Computed values

r2SCAN meta-GGA gives the vacancy-Fe pair (VGa–FeGa) in wurtzite gallium nitride (total spin moment of 6 μB in the -2 charge state and 5 μB in the -3 charge state, with a metastable structure in the -3 charge state) (remark: the spin is unsure; a lower electronic state was found; such values missed their lab check) a 0 K emission peak width (FWHM) for capture of a VBM hole by the -3 charge state of 0.30 eV.

HSE06 hybrid DFT gives a substitutional Au dopant (AuC) in diamond (carbon) (net magnetization 3 μB (q = 0), 2 μB (q = -1)) (remark: such values missed their lab check) a free-to-bound emission linewidth at 0 K (electron capture in charge state 0) of 0.15 eV and a 0 K emission peak width (FWHM) for capture of a VBM hole by the -1 charge state of 0.19 eV.

HSE06 hybrid DFT gives C on N's site next to a vacancy of N in β-Si3N4 in P63/m (on the N site with 3 Si neighbours at a mean 1.74 Å and the N site with 3 Si neighbours at a mean 1.74 Å, net spin 0 μB at charge -2 and 1 μB at charge -3) (remark: the pair isn't bound at some charges; such values missed their lab check) a 0 K emission peak width (FWHM) for capture of a VBM hole by the -3 charge state of 0.60 eV.

r2SCAN meta-GGA gives Cu on B's site in BN in F-43m (net spin 1 μB at charge -1 and 0 μB at charge -2) (remark: such values missed their lab check) a free-to-bound emission linewidth at 0 K (electron capture in charge state -1) of 0.53 eV and a 0 K emission peak width (FWHM) for capture of a VBM hole by the -2 charge state of 0.52 eV.

HSE06 hybrid DFT gives the Li-Au pair (Li_i–Au_Si) in silicon-I (net magnetization 3 μB (q = +1), 2 μB (q = 0)) (remark: the spin is unsure; such values missed their lab check) a free-to-bound emission linewidth at 0 K (electron capture in charge state +1) of 0.12 eV and a 0 K emission peak width (FWHM) for capture of a VBM hole by the 0 charge state of 0.11 eV.

DD-r2SCAN predicts that Nb replacing Ga (NbGa) in beta-gallium oxide in No. 12 (on Ga bonded to 6 O at 2.00 Å on average, magnetization 0 μB per cell at charge +2 and 1 μB per cell at charge +1) (remark: the host also self-traps holes; such values missed their lab check) has a 0 K emission peak width (FWHM) for capture of a VBM hole by the +1 charge state of 0.57 eV.

HISS gives C on Si's site next to F on C's site in 4H-SiC in P63mc (on the hexagonal site of Si and the quasi-cubic site of C, net spin 0 μB at charge +3 and 1 μB at charge +2, in a metastable form at charge +3) (remark: such values missed their lab check) a free-to-bound emission linewidth at 0 K (electron capture in charge state +3) of 0.44 eV and a 0 K emission peak width (FWHM) for capture of a VBM hole by the +2 charge state of 0.46 eV.

DD-r2SCAN predicts that Tc replacing Zr (TcZr) in m-zirconia (net magnetization 2 μB (q = +1), 3 μB (q = 0)) (remark: such values missed their lab check) has a free-to-bound emission linewidth at 0 K (electron capture in charge state +1) of 0.61 eV.